LDA run on ordered SnS1.5Se0.5 [P1, #1], niobium incorporated on the tin sublattice (site 3 of 4), 1 in 8 (remark: doubtful: the moment doesn't fit the electron count, so bands are partly filled on this k-mesh) finished: M_tot per cell = 0.515 μ_B, maximum local spin moment = 0.194 μ_B
PBEsol run on NiW, (110)-oriented slab, about 9 Å thick, with Mn for the outermost W finished: work function Φ = 4.44 eV